{"compound": "Al", "space_group": "Fm3̄m", "system": "under (110)[11̄0] shear, all other stress components relaxed", "method": "r2SCAN", "remark": "past the first instability in r2SCAN", "true shear stress (at 20% shear strain) [GPa]": 6.10, "true shear stress (at 21% shear strain) [GPa]": 6.06, "true shear stress (at 21.9% shear strain) [GPa]": 5.92, "true shear stress (at 22.8% shear strain) [GPa]": 5.65, "true shear stress (at 24.5% shear strain) [GPa]": 4.46}
{"compound": "Al₂O₃", "space_group": "R3̄c", "system": "corundum structure, (0001)[11̄00] shear, all other stress components relaxed", "method": "RPBE", "true shear stress (at 17.5% shear strain) [GPa]": 12.8, "true shear stress (at 19.2% shear strain) [GPa]": 12.5, "true shear stress (at 21% shear strain) [GPa]": 12.0}
{"compound": "Ir", "space_group": "Fm3̄m", "system": "relaxed shear on the (111) plane in the [112̄] direction at a fixed hydrostatic pressure of −2 GPa, stress and strain measured from equilibrium at that pressure", "method": "RPBE", "remark": "past the first instability in r2SCAN", "true shear stress (at 12.2% shear strain) [GPa]": 16.8, "true shear stress (at 14% shear strain) [GPa]": 17.4, "true shear stress (at 15% shear strain) [GPa]": 17.4, "true shear stress (at 17.5% shear strain) [GPa]": 16.9}
{"compound": "Cu", "space_group": "Fm3̄m", "system": "relaxed (111)[112̄] shear, constant hydrostatic P = 8 GPa, stress and strain measured from the pressurized state", "method": "RPBE", "true shear stress (at 1.4% shear strain) [GPa]": 0.49, "true shear stress (at 3.5% shear strain) [GPa]": 1.11, "true shear stress (at 7% shear strain) [GPa]": 1.85, "true shear stress (at 10.5% shear strain) [GPa]": 2.24, "true shear stress (at 12.2% shear strain) [GPa]": 2.30, "true shear stress (at 14% shear strain) [GPa]": 2.31}
{"compound": "Si", "space_group": "Fd-3m", "system": "ordered alloy with Bi on 1 of 16 Si sites, neutral Si15Bi cell of symmetry F-43m, in shear on (111) along [11-2], other stresses relaxed", "method": "PBEsol", "true shear stress (at 21% shear strain) [GPa]": 4.74, "true shear stress (at 24.5% shear strain) [GPa]": 4.99, "true shear stress (at 28% shear strain) [GPa]": 5.09, "true shear stress (at 31.5% shear strain) [GPa]": 5.08, "true shear stress (at 35% shear strain) [GPa]": 5.03, "true shear stress (at 38.5% shear strain) [GPa]": 4.88}
{"compound": "ZnO", "space_group": "P6₃mc", "system": "wurtzite, (101̄1)[1̄21̄0] shear, all other stress components relaxed", "method": "PBEsol", "true shear stress (at 21% shear strain) [GPa]": 7.06, "true shear stress (at 24.5% shear strain) [GPa]": 7.77, "true shear stress (at 26.9% shear strain) [GPa]": 7.94, "true shear stress (at 28% shear strain) [GPa]": 7.92, "true shear stress (at 28.9% shear strain) [GPa]": 7.84, "true shear stress (at 29.8% shear strain) [GPa]": 7.61}
{"compound": "Ge", "space_group": "Fd3̄m", "system": "under (110)[11̄0] shear, all other stress components relaxed", "method": "PBEsol", "true shear stress (at 1.4% shear strain) [GPa]": 0.50, "true shear stress (at 3.5% shear strain) [GPa]": 1.24, "true shear stress (at 7% shear strain) [GPa]": 2.42, "true shear stress (at 10.5% shear strain) [GPa]": 3.46, "true shear stress (at 14% shear strain) [GPa]": 4.27, "true shear stress (at 17.5% shear strain) [GPa]": 4.86}
{"compound": "Rh", "space_group": "Fm3̄m", "system": "under (110)[001] shear, all other stress components relaxed", "method": "r2SCAN", "remark": "run without spin, though a magnetic state lies lower at the highest stress", "true shear stress (at 1.4% shear strain) [GPa]": 2.77, "true shear stress (at 3.5% shear strain) [GPa]": 6.88, "true shear stress (at 7% shear strain) [GPa]": 13.4, "true shear stress (at 10.5% shear strain) [GPa]": 19.3}
{"compound": "SiC", "space_group": "P6₃mc", "system": "polytype 4H, shear plane (112̄2), shear direction [1̄1̄23], other σij = 0", "method": "RPBE", "true shear stress (at 21% shear strain) [GPa]": 26.8, "true shear stress (at 24.5% shear strain) [GPa]": 29.1, "true shear stress (at 28% shear strain) [GPa]": 30.4, "true shear stress (at 31.5% shear strain) [GPa]": 30.8, "true shear stress (at 33.2% shear strain) [GPa]": 30.7}
{"compound": "AlN", "space_group": "P63mc", "system": "wurtzite structure, in shear on (11-22) along [11-2-3], other stresses relaxed", "method": "PBEsol", "true shear stress (at 14.9% shear strain) [GPa]": 11.5, "true shear stress (at 15.8% shear strain) [GPa]": 10.9, "true shear stress (at 17.5% shear strain) [GPa]": 6.96}
{"compound": "TiN", "space_group": "Fm-3m", "system": "in shear on (110) along [001], other stresses relaxed", "method": "r2SCAN", "remark": "past the first instability in r2SCAN", "true shear stress (at 31.5% shear strain) [GPa]": 56.8, "true shear stress (at 35% shear strain) [GPa]": 60.9, "true shear stress (at 38.5% shear strain) [GPa]": 63.2, "true shear stress (at 42% shear strain) [GPa]": 62.2, "true shear stress (at 45.5% shear strain) [GPa]": 59.7}
{"compound": "GaN", "space_group": "P6₃mc", "system": "ordered alloy with Al substituting for 1 of 2 Ga atoms, WZ, GaAlN₂ cell, P3m1, net charge 0, full Al (0001) planes, pure shear on the (101̄0)[1̄21̄0] slip system, other σij relaxed", "method": "RPBE", "true shear stress (at 1.4% shear strain) [GPa]": 1.57, "true shear stress (at 3.5% shear strain) [GPa]": 3.88, "true shear stress (at 7% shear strain) [GPa]": 7.57, "true shear stress (at 10.5% shear strain) [GPa]": 10.9, "true shear stress (at 14% shear strain) [GPa]": 13.8, "true shear stress (at 17.5% shear strain) [GPa]": 16.1}